Computed values

Li₄PdGeO₆ (C2) was studied in r2SCAN, where its E(VB) − E(VB−1) equals 0.17 eV.

SrCu2GeSe4 (Ama2) was studied in r2SCAN, where its main component Vzz of the EFG tensor at Sr equals 3.23 ×10²¹ V/m², its asymmetry parameter of the electric field gradient at Sr equals 0.37, its Sr quadrupolar coupling constant CQ (absolute value) equals 23.8 MHz, its highest nuclear quadrupole resonance frequency of strontium equals 3.93 MHz, its main component Vzz of the EFG tensor at Cu equals -1.95 ×10²¹ V/m² and its asymmetry parameter of the electric field gradient at Cu equals 0.75.

Within r2SCAN, CaIr2Al9 (I41/amd) is found to have a D(EF) with spin-orbit interaction of 0.39 per eV per atom and a cohesive energy including spin-orbit coupling of 4.49 eV per atom.

Within HSE06, rubidium nickel uranium telluride (RbNiUTe₃) (P2₁/m) is found to have a calculated Eg of 0.79 eV.

Within r2SCAN, the Sr-Pd-Bi compound SrPd₂Bi (Pna2₁) is found to have a plasma frequency of 2.26 eV, an RMS Fermi velocity of 4.20 ×10⁵ m/s, a ρλ of 44.8 ×10⁻¹⁶ Ω m², an ωp,min of 1.53 eV, a ħω_p (max) of 3.00 eV and a ρ × λ (best axis) of 27.7 ×10⁻¹⁶ Ω m².

Within r2SCAN+U, AgMnO3 (Im-3) is found to have a mean Ag Bader volume of 13.2 Å³, a mean Mn Bader volume of 7.1 Å³ and a mean O Bader volume of 10.5 Å³.

C13H14N2O5S (P-1) was studied in HSE06, where its calculated Eg equals 3.37 eV.

Within r2SCAN, V₁₀Si₆N (P3̄1m) is found to have a formation energy per atom of -0.75 eV per atom.

Within r2SCAN, silver copper fluoride (Ag₄Cu₂F₉) (C2/c) is found to have a calculated Eg of 0.00 eV.

Within r2SCAN, the La-Ni-In compound LaNi₄In (F4̄3m) is found to have a reflectance (λ = 450 nm) of 45 %, a reflectance (λ = 550 nm) of 49 %, a reflectance (λ = 633 nm) of 54 % and a reflectance (λ = 650 nm) of 56 %.

Within r2SCAN, the Hf-Rh-Pd compound Hf₃Rh₂Pd₂ (C2/m) is found to have a volume-normalised absorption cross-section of a small spherical particle in water over 400–700 nm of 12 μm²/μm³ and a volume-normalised absorption cross-section of a small spherical particle in water over 700–1350 nm of 5.4 μm²/μm³.

Within r2SCAN, the Hf-Ni-Zn compound HfNiZn (P6̄2m) is found to have an interband part of Im ε(ω) at a photon energy of 0.5 eV of 79, an interband part of Im ε(ω) at a photon energy of 0.75 eV of 50, an interband part of Im ε(ω) at a photon energy of 1 eV of 28, an interband part of Im ε(ω) at a photon energy of 1.25 eV of 20, an interband part of Im ε(ω) at a photon energy of 1.5 eV of 17 and an interband part of Im ε(ω) at a photon energy of 2 eV of 27.